We ran PBEsol on rescaled r2SCAN geometries on interstitial chlorine in TaSi2 (P6222) (minimum-energy position, for HCl decomposing to dissolved Cl and free H2) (remark: not checked against measurements) and found that its dissolution energy neglecting zero-point vibrations is 7.20 eV and its ΔE_sol (with r2SCAN ZPE correction) is 7.20 eV.
When the polar Pca2₁ phase of Hf0.5Zr0.5O2 with 6.25 cat.% Ca and compensating vacancies on 3.12% of O sites ((001) film, in-plane biaxial strain -2%, a single quasi-random Hf15Zr15Ca2O62 configuration, best (lowest) unconstrained path found for reversing P in 32 f.u.) is calculated with PBEsol (remark: not checked against measurements; the path passes a structure below both polar states), the ferroelectric switching barrier is 17.4 meV per formula unit.
We ran binary-encounter-Bethe (BEB) theory on G0W0 levels//ωB97X-D3(BJ) on gaseous Os(OH) (name: hydroxoosmium) (remark: not checked against measurements) and found that its total electron-impact ionization cross section at the peak is 9.53 Å² and its incident electron energy at maximum ionization cross section is 68 eV.
When an O atom (bonded to O, and to Si of the surface; O-O 1.51 Å, O-surface Si 1.76 Å) of intact adsorbed O2 on chlorine-passivated Si0.5Ge0.5(100)-2×1 surface (one Cl on each dimer atom) (areal coverage of 0.82 per square nanometer) is calculated with r2SCAN ΔSCF on r2SCAN+rVV10 geometries (remark: not checked against measurements; one random arrangement of the alloy; at best metastable, as a reacted form is lower; a bond of the surface opens), the initial-state O 1s chemical shift referenced to O bonded to 2 H atoms in the free H2O molecule is 2.49 eV.
We ran r2SCAN on an O atom (bonded to 3 Ga; 2.85 Å from the defect) at interstitial H (charge +1; as a hydroxyl; nearest metals Zn at 2.4 Å, Ga at 2.5 Å, Ga at 2.8 Å, Ga at 2.8 Å and Ga at 2.9 Å) in amorphous Ga-Zn-O with Ga:Zn = 2:1 (remark: not checked against measurements; a learned potential made the glass; includes a lasting rearrangement of the glass; without the cell's charged background, about 0.2 eV higher per unit of positive charge; with the core hole its sign may differ) and found that its initial-state O 1s core-level binding energy shift relative to the O average in the defect-free film is 0.46 eV and its change in the atom's initial-state O 1s binding energy on introducing the defect is 0.43 eV.
We ran r2SCAN on an O atom (bonded to 4 Zn; 3.22 Å from the defect) at an O vacancy holding one H (charge +1; as H on metal; the missing O was bonded to 4 Zn; nearest metals Zn at 1.9 Å, Zn at 2.0 Å, Zn at 2.1 Å, Zn at 2.1 Å and Zn at 3.5 Å) in amorphous In-Zn-O with In:Zn = 1:5 (remark: not checked against measurements; a learned potential made the glass; without the cell's charged background, about 0.2 eV higher per unit of positive charge; with the core hole its sign may differ) and found that its initial-state O 1s core-level binding energy shift relative to the O average in the defect-free film is 0.14 eV and its change in the atom's initial-state O 1s binding energy on introducing the defect is 0.17 eV.
When MoBr4 adsorbed on Si-terminated Mo3Si(110) precovered with 7.4 Cl per nm² (1.35 nm² cell) is calculated with rev-vdW-DF2 (remark: this method missed its lab check on clean surfaces; the layer rearranges into a higher form than its reference, and a lower one may exist; it may split as it lands; it binds differently on the clean surface), the ΔΔE_ads vs. clean surface (positive = weaker binding) is 2.69 eV.
When monolayer Cl-terminated Ge(111) (one Cl per top Ge atom) after uptake of a further 1.6 Cl atoms per nm² (surface unit cell of 1.25 nm²) is calculated with RPBE//r2SCAN+rVV10 (remark: a rebuilt layer, which a real surface needn't reach; r2SCAN+rVV10 missed its lab check on level shifts), the E_vac(modified) − E_vac(unmodified), each relative to the potential deep in the slab is 0.13 eV.
When a surface W atom (bonded to O and 10 W, and to Cl of the adsorbate; 1.2 Å below the adsorbate-free surface's top heavy atom; one of 2 alike) beside reacted SiMe3Cl (split into C3H9Si (on O) and Cl (on W)) on W(110), with half a layer of O in threefold hollows (2×1) (coverage 0.88 per nm²) is calculated with RPBE ΔSCF on r2SCAN+rVV10 geometries (remark: its lab check passed, but had no case like this; other products may be lower), the W 4f7/2 core-level binding energy (CLBE, Fermi-level reference, aligned to one measured peak) is 31.54 eV and the W 4f7/2 core-level shift with respect to the substrate line is 0.15 eV.
We ran ωB97M-V/SMD//B3LYP-D4 on the wet-etch step in which aqueous OH⁻ and N(CH3)4⁺ together break the Si-Ge bond of the SiGe model SiH3-GeH3 (3 more waters included explicitly, 1 mol dm⁻³ etchant with its components already associated, proceeds associatively) (remark: this method missed its lab check; ωB97M-V's barriers for Ge and SiGe are far above those from measured etch rates) and found that its gas-phase electronic contribution to ΔG‡ at 25 °C is -51.1 kJ/mol, its implicit solvation term in ΔG‡ (25 °C) is 35.2 kJ/mol, its ΔZPVE term in ΔG‡ (25 °C) is 10.1 kJ/mol, its thermal enthalpy correction to ΔG‡ (excluding ZPE) at 25 °C is -2.0 kJ/mol and its entropy correction (-TΔS) to the Gibbs activation energy at 25 °C is 53.7 kJ/mol.
When inward diffusion of F at the Al-terminated NiAl(100) surface (1.5 F atoms/nm², from its most stable site up to 2.15 Å deep to that 2.15 to 4.3 Å deep) is calculated with rev-vdW-DF2 + harmonic transition-state theory (remark: not checked against measurements), the log10 of the rate coefficient in 1/s at 200 °C is 1.7, the log10 of the rate coefficient in 1/s at 300 °C is 3.6 and the log10 of the rate coefficient in 1/s at 400 °C is 4.9.
We ran r2SCAN+rVV10 on tetragonal (P42/nmc) Hf0.5Zr0.5O2 with Ba on 3.12% of the cation sites and compensating vacancies on 1.56% of the O sites (clamped to the polar phase's (001) plane at -2% biaxial strain, in its own lowest orientation, one quasi-random Zr16Hf15BaO63 cell) (remark: this method missed its lab check; the tetragonal cell is distorted, and is tetragonal only on average) and found that its total energy relative to the ferroelectric orthorhombic (Pca2_1) film is 42.2 meV per formula unit.